Computed values

r²SCAN+rVV10 run on layered hexagonal AlN alloyed with In (33.3% of the cation sublattice), flat layers imposed, ε_xx = ε_yy = -2% referred to the wurtzite phase's (0001) plane, one SQS realization, Al32In16N48 (remark: not checked against measurements) finished: a = 3.177 Å, lattice constant c = 5.332 Å
DD-r²SCAN run on monoclinic HfO2 (P21/c), Mg on Hf's site next to interstitial Cu, in its lowest form at each charge (remark: not checked against measurements) finished: P_min (q = +1, E_F at VBM), lowest principal value of the elastic dipole tensor P_ij (P > 0 for expansion) = 0.0 eV, elastic dipole P_mid (intermediate eigenvalue, positive for outward expansion of the crystal), charge +1, E_F = VBM = 3.6 eV, maximum eigenvalue of the elastic dipole tensor P_ij for q = +1 and E_F = E_VBM (positive = expansive) = 9.1 eV
r²SCAN+rVV10 run on biaxially strained (+3.0%) clean Si(001)-(2×1), reaction SiH4(g) → SiH3* + H* (dissociative adsorption) at the two atoms of one dimer (bare Si and bare Si), 2.51 nm² slab cell (remark: this method missed its lab check on barriers) finished: activation energy with respect to the adsorbed reactant = 0.16 eV, transition state energy with respect to the isolated reactants = -0.24 eV, reverse barrier height E_b,rev = 2.10 eV
scalar-relativistic r²SCAN run on isolated neutral Mo–Cd diatomic system, lowest-energy electronic state found finished: energy separation of the two lowest-lying electronic configurations found at an internuclear distance of 1.8 Å = 0.01 eV, energy separation of the two lowest-lying electronic configurations found at an internuclear distance of 2 Å = 0.48 eV, energy separation of the two lowest-lying electronic configurations found at an internuclear distance of 2.2 Å = 0.88 eV
transition-state theory on HSE06-D3(BJ)//r²SCAN+rVV10 with a ωB97M-V cluster correction run on amorphous SiO2 with 1.4 free OH per nm², etch step (*O)3Si(OH) + HCl(g) → (*O)3SiCl + H2O(g) (HCl replacing OH), at the Si that starts bonded to O at 1.62, O at 1.63, O at 1.65 and O at 1.66 Å, whose 1.62 Å bond breaks, 1.45 nm² cell (remark: r2SCAN+rVV10 missed its lab check on barriers; one patch of a glass that a learned potential made; one site of one small amorphous model; the surface is metastable, as it has a lower form) finished: log₁₀[r(1 Torr, 25 °C)/s⁻¹] for reaction from the gas phase (r per free site) = -12.1, log₁₀[r(1 Torr, 250 °C)/s⁻¹] for reaction from the gas phase (r per free site) = -5.9, log₁₀[r(1 Torr, 600 °C)/s⁻¹] for reaction from the gas phase (r per free site) = -2.5, log10(k/s⁻¹) for barrier crossing from the adsorbed state at 25 °C = -8.3, log10(k/s⁻¹) for barrier crossing from the adsorbed state at 250 °C = 0.3, log10(k/s⁻¹) for barrier crossing from the adsorbed state at 600 °C = 4.7
HSE06 on r²SCAN geometries run on low-density amorphous InGaZnO4 (5.24 g/cm³), In atom (bonded to 5 O at 2.08 to 2.31 Å), pristine, quenched model 6 (remark: such values missed their lab check, which had only other elements; a learned potential made the glass) finished: ¹¹⁵In C_Q = 366 MHz
optB88-vdW//rev-vdW-DF2 run on reaction between RuCl4 and SiCl3 adsorbates giving surface-bound RuCl3 and SiCl4 on the (110) face of CsCl-type RuSi terminated by both ruthenium and silicon (remark: this method puts whole depositions too far uphill) finished: energy of reaction with all species adsorbed separately = 0.98 eV
PBEsol run on hexagonal Ru (P6_3/mmc, #194), interstitial sulfur (remark: not checked against measurements) finished: relative formation energy of S (most stable site = 0) = 2.14 eV
rev-vdW-DF2 run on CH(ad) on Ir(111) precovered with the same species at an areal density of 5.8 nm⁻², simulation cell of 1.03 nm² in the surface plane finished: Bader net charge Q_ads = -0.30 e, ΔΦ (after minus before adsorption) = -0.18 eV, highest-frequency harmonic mode of the adsorbate = 3025 cm^-1
r²SCAN+rVV10 run on C-substituted Hf0.5Zr0.5O2 (monoclinic, P21/c) with a C cation fraction of 12.5%, stress-free, Hf14Zr14C4O64 SQS supercell, one configuration (remark: not checked against measurements) finished: isotropic aggregate bulk modulus, (K_V + K_R)/2 = 170 GPa, G_VRH = 77 GPa
r²SCAN-D4//PBE0-D3(BJ) run on gas-phase reaction Al(N(CH3)2)2(dmap) → Al(N(CH3)2)(dmap) + N(CH3)2, dmap: 1-dimethylamino-2-propoxide (remark: not checked against measurements) finished: molar reaction enthalpy at 298 K = 363.8 kJ mol⁻¹
HISS + transition-state theory with a kT/h prefactor run on O vacancy near the interface between monoclinic HfO2(001) and amorphous SiO2, HfO2 on top, 6.0 Å into the amorphous SiO2 from interface 1, total charge 0, reaction: Si-Si + H2O → Si-OH + H-Si (remark: one path at one site in one model; may include a change elsewhere in the stack; not checked against measurements) finished: decadic logarithm of the forward rate constant in 1/s, corrected for zero-point energy, at 125 °C = -11.4, decadic logarithm of the forward rate constant in 1/s, corrected for zero-point energy, at 400 °C = -1.2, log10 of the backward rate constant in s⁻¹, including ZPE correction, at 125 °C = -20.2, log10 of the backward rate constant in s⁻¹, including ZPE correction, at 400 °C = -6.4
TASK run on MgCuSn (F-43m) (remark: not checked against measurements) finished: combined area of the spin-up and spin-down Fermi surfaces = 28.5 Å⁻², mean Fermi velocity v_F = 11.5 ×10⁵ m/s, density of states at the Fermi level = 0.315 states/(eV atom)
r²SCAN+rVV10 run on bare (100) face of TiC, reaction HfCl4 → HfCl3* + Cl*, lateral cell area: 1.21 nm² finished: d_TS(Hf–Cl) of the bond cleaved in the reaction = 3.99 Å, lower bound on the imaginary frequency of the transition state = 75 cm^-1, zero-point correction to the TS energy referenced to the separated reactants = 0.02 eV
r2SCAN run on AlN (P6_3mc, #186), ordered Cd-for-Al substitution (1 per 8 Al sites), hexagonal wurtzite, P3m1-symmetric Al7CdN8 cell with no net charge, stretched along [0001], free of lateral and shear stress (remark: not checked against measurements; earlier instabilities weren't tested; the crystal gives way abruptly) finished: ideal tensile strength (ITS, first local maximum in true stress) = 33.6 GPa, engineering tensile strain at peak stress = 13.8 %
ωB97M-V//ωB97X-D3(BJ) run on the gas-phase dissociation Si(SiH3)F⁻ → SiF + SiH3⁻ (remark: not checked against measurements) finished: 0 K dissociation energy = 2.21 eV
r2SCAN run on wurtzite ZnO (P6_3mc, #186), silicon on the zinc site, charge +2, C3v symmetry, atom: the defect's Si, with 4 O as neighbours finished: largest wavenumber from the one-atom partial Hessian (rest of the lattice frozen) = 618 cm^-1, second-highest vibrational wavenumber from the single-atom partial Hessian (all other atoms frozen) = 617 cm^-1, Einstein wavenumber along the softest principal axis (all other atoms fixed) = 607 cm^-1
scalar-relativistic MP2 run on Al + Al system (two neutral atoms in free space), vs. E_cm, classical scattering on the repulsive part of V(r), lowest state found (remark: not checked against measurements) finished: diffusion cross section at 100 eV = 2.58 Å², diffusion cross section at 300 eV = 1.39 Å², diffusion cross section at 1000 eV = 0.608 Å², diffusion cross section at 3000 eV = 0.239 Å²
RPBE//rev-vdW-DF2 run on the reaction HCOOH* → HCO* + OH* on Rh(111) precovered with 9.9 CO per nm², 1.01 nm² cell (remark: the barrier may be too high, as the path starts above the reactants' lowest state; the reactant is unbound in this method, so this means little) finished: activation barrier relative to the adsorbed reactant = 1.96 eV
r²SCAN + T-matrix and Boltzmann transport run on wurtzite GaN, gold on the gallium site, defect charge +1, spin moment 3 μ_B, concentration 1·10²⁰ cm⁻³, neglecting scattering by free electrons and holes (remark: this method missed its lab check on dopants that give free carriers; the defect's scattering is probably a little low; leaves out scattering by the defect's spin or reorientation) finished: mean phonon-defect scattering rate at 1 THz (force-constant perturbation only) = 0.052 ns⁻¹, mean phonon-defect scattering rate at 1.5 THz (force-constant perturbation only) = 0.32 ns⁻¹, mean phonon-defect scattering rate at 2 THz (force-constant perturbation only) = 1.4 ns⁻¹, mean phonon-defect scattering rate at 3 THz (force-constant perturbation only) = 33 ns⁻¹, mean phonon-defect scattering rate at 4 THz (force-constant perturbation only) = 82 ns⁻¹, mean phonon-defect scattering rate at 6 THz (force-constant perturbation only) = 49 ns⁻¹
B2GP-PLYP-D3(BJ)//ωB97X-D3(BJ) run on gas-phase ion-pair process e⁻ + W(NH2)3 → W(NH2)2⁺ + NH2⁻ + e⁻ (remark: not checked against measurements) finished: thermochemical threshold at 0 K = 9.96 eV
DD-r²SCAN run on monoclinic HfZrO4 (Pc, #7), rhodium on the hafnium site, ordered alloy, ground-state structure in each charge state (remark: the supercell may bias an open shell's anisotropy; not checked against measurements) finished: change in formation energy per unit tensile biaxial strain in the (001) plane for charge state +1 with the Fermi level at the valence band maximum = -11 meV/%, dE_f/dε (uniaxial stress ∥ [100], tensile ε > 0, q = +1, E_F = E_VBM) = -78 meV/%
PBEsol + Boltzmann transport with a constant relaxation time run on tetragonal Pd5HgSe (P4/mmm, #123), r2SCAN-relaxed structure (remark: the same calculation in r2SCAN missed its lab check on Hall coefficients for a constant mean free path; a component's sign depends on the scattering that is assumed) finished: ordinary low-field Hall coefficient R_H for B ∥ a at 295 K (negative for electrons) = 5.70 ×10⁻¹⁰ m³/C, ordinary Hall resistivity per unit field ρ_H/B at 295 K for weak B along c (negative for electron-like conduction) = 1.11 ×10⁻¹⁰ m³/C, direction-averaged ordinary low-field Hall coefficient R_H at 295 K (negative for electrons) = 4.17 ×10⁻¹⁰ m³/C
HSE06+rVV10 on r²SCAN+rVV10 geometries run on one Mg atom adsorbed on free-standing monolayer h-BN perforated by a six-atom (one-ring) hole, initial adsorption site, periodic layer of 66 atoms per supercell finished: highest occupied level relative to vacuum on the atom side = -5.80 eV, lowest unoccupied molecular orbital (LUMO) energy with respect to the vacuum on the atom's side of the sheet = -3.39 eV
transition-state theory on rev-vdW-DF2//r²SCAN+rVV10 run on otherwise H-covered Si(001)-2×1, with one Ga atom in the nearest like top site that isn't bonded to the site, reaction Cl* + H* → HCl(g) (recombinative desorption) at the two atoms of one dimer (Si-Cl and Si-H), no H on Ga, 2.36 nm² cell (remark: r2SCAN+rVV10 missed its lab check on barriers; the products lie above the transition state; the saddle may be that of another motion) finished: common logarithm of the reaction rate constant over the barrier (s⁻¹) at T = 400 °C = -4.2, common logarithm of the reaction rate constant over the barrier (s⁻¹) at T = 600 °C = 0.2, common logarithm of the reaction rate constant over the barrier (s⁻¹) at T = 800 °C = 3.0, common logarithm of the reaction rate constant over the barrier (s⁻¹) at T = 1000 °C = 4.9
harmonic transition-state theory on rev-vdW-DF2 run on reaction Mo((CH3)3CN)2(N(CH3)2)2* → Mo((CH3)3CN)2(CH3NCH2)(N(CH3)2)* + H* on Mo(110) precovered with 9.1 NH per nm², simulation cell of 1.75 nm² in the surface plane (remark: this method missed its lab check on clean surfaces' barriers; it may split as it lands; the layer rearranges into a higher form than its reference, and a lower one may exist; may be too fast, as any rise to the separated fragments isn't counted) finished: log10 k_f(200 °C) in s⁻¹ = -1.9, log10 k_f(300 °C) in s⁻¹ = -0.6, log10 k_f(400 °C) in s⁻¹ = 0.4
r²SCAN+rVV10 run on biaxially strained (+1.5%) clean Si(001)-(2×1), reaction P (second layer) + Si (top layer) → P (top layer) + Si (second layer) (direct exchange between the top two layers; the two bonded atoms swap places directly, with no adatom or vacancy to help), 2.44 nm² slab cell (remark: a bare dimer is flat rather than buckled in some state; its electronic state is in doubt; on this stretched face a flat dimer may be lower) finished: zero-point energy difference between transition state and initial state = -0.03 eV
HSE06 on r²SCAN geometries run on amorphous-phase In2O3, O atom (bonded to 4 In; 3.97 Å from the defect) at interstitial H (charge -1; as a hydroxyl; nearest metals In at 2.7 Å, In at 2.8 Å, In at 2.9 Å, In at 3.0 Å and In at 3.1 Å) (remark: such values missed their lab check; a learned potential made the glass; it may ionize in a larger cell; metals trap two of the electrons, and in HSE06 such forms are almost never as stable as charge +1) finished: NQCC C_Q for ¹⁷O = 3.30 MHz
ωB97M-V/SMD//B3LYP-D4 with no outer waters run on aqueous [VOCl2(OH)2]²⁻, trigonal bipyramidal, doublet finished: HOMO energy = -8.849 eV, LUMO energy level (E_LUMO, potentially a diffuse state) = 0.798 eV, continuum-model energy of solvation = -804.2 kJ mol⁻¹, electric dipole moment with respect to the center of mass = 1.27 D
HISS run on interstitial H in amorphous In-Zn oxide (In:Zn = 1:3) (remark: a learned potential made the glass; not checked against measurements; only 7 of 28 sites gave a value; in r2SCAN it would probably ionise first at some sites; a larger cell would probably lower r2SCAN's barrier at most sites) finished: inter-site standard deviation of the lowest single-step barrier, metal-bound H to hydroxyl, charge -1 = 0.42 eV
r²SCAN+rVV10 run on isolated Ir atom on suspended defect-free single-layer h-BN, strained 6% biaxially in tension (remark: not checked against measurements) finished: ΔE‡ for passage through the sheet, relative to the landing site = 2.09 eV
ωB97M-V//ωB97X-D3(BJ) run on gaseous SbMe(iPr), name: isopropyl(methyl)antimony (remark: not checked against measurements) finished: adiabatic ionization energy = 7.21 eV